{"compound": "transition state of the gas-phase reaction Hf(CH3O)(MeCp)2(CH3) + B(OH)(OSiH3)2 → Hf(OB(OSiH3)2)(CH3O)(MeCp)2 + CH4", "system": "singlet path; second reactant: a molecular model of boron's hydroxyl; surface modeled: silica", "method": "ωB97X-D3(BJ)", "remark": "another of the model's groups binds in the highest saddle, which may lie too low", "length of the Hf-C bond being cleaved [Å]": 2.49, "Mayer bond order of the breaking Hf–C bond": 0.77, "length of the H-O bond being cleaved [Å]": 1.16, "Mayer bond order of the breaking H–O bond": 0.43, "incipient Hf–O bond distance [Å]": 2.13, "BO_Mayer(Hf–O) of the forming bond": 0.67}
{"compound": "CH3 adsorbed on Si-terminated tetragonal MoSi2(112) precovered with 4.0 PF3 per nm²", "system": "1.24 nm² cell", "method": "rev-vdW-DF2", "remark": "the surface itself rearranges; the layer rearranges into a lower form than its reference; an adsorbed state may be short-lived; the layer has a lower arrangement that the search missed; the search may have missed a lower arrangement of the layer", "total net Bader charge summed over the adsorbate atoms [e]": -0.59, "adsorbate-induced work function change [eV]": -0.05, "largest harmonic frequency of the adsorbed species [cm^-1]": 3049}
{"compound": "Rh(hfac)(CO)2* → Rh(CF3C(O)CC(CF3)O)(CO)2* + H* on Rh(111) at 7.6 O per nm² precoverage", "system": "1.57 nm² cell, hfac: hexafluoroacetylacetonate", "method": "harmonic transition-state theory on r²SCAN+rVV10//rev-vdW-DF2", "remark": "the same calculation in rev-vdW-DF2 missed its lab check on clean surfaces' barriers; the layer has a lower arrangement that the search missed; the barrier may be too high, as the path starts above the reactants' lowest state; the surface itself rearranges; the layer rearranges into a higher form than its reference, and a lower one may exist; the search may have missed a lower arrangement of the layer; the slab's lower magnetic state isn't used; may be too fast, as any rise to the separated fragments isn't counted", "base-10 logarithm of the reaction probability per incident gas molecule at 300 °C, if not blocked by the layer": -4.9}
{"compound": "reaction Ir(MeCp)(chd)* + O* → Ir(cyclo[CH2CHCHCHCHCH])(MeCp)* + OH* on Ir(100)", "system": "chd: 1,3-cyclohexadiene", "method": "optB88-vdW//rev-vdW-DF2", "remark": "this method puts whole depositions too far uphill; an adsorbate's ring lies on the surface, and has nearly left its metal; a bond is so stretched that an adsorbate may be little more than its pieces", "ΔrE for separately adsorbed species [eV]": -1.11}